First-principles data

formula & space group & system & theory & ionization energy [eV] \\
\hline
monoclinic SnK$_{2}$Br$_{4}$ & C2/m & (001) face, 15.7 Å thick film & DFT (r2SCAN) & 5.3 \\
monoclinic AlGaSe$_{3}$ & C2/m & nanosheet, 2 ML & rev-vdW-DF2 & 6.1 \\
trigonal PdCsO$_{6}$I & P312 & (11$\bar{2}$0) face, 10.3 Å thick film & hybrid DFT (HSE06) & 7.2 \\
monoclinic Sn$_{2}$S$_{3}$Se & C2/m & nanosheet, 2 ML & DFT (r2SCAN) & 6.5 \\